DFT results

Calculations on the gas-phase dissociation LaCl2(SH)⁻ → LaCl(SH)⁻ + Cl with ωB97M-V//ωB97X-D3(BJ) (remark: not checked against measurements) yield a fragmentation energy at 0 K of 5.43 eV. Calculations on the gas-phase dissociation CuCp(SMe2)⁻ (in loosely held pieces) → CuCp⁻ + Me2S with ωB97M-V//ωB97X-D3(BJ) (remark: not checked against measurements; a structure keeps a stray imaginary mode) yield a fragmentation energy at 0 K of 0.90 eV.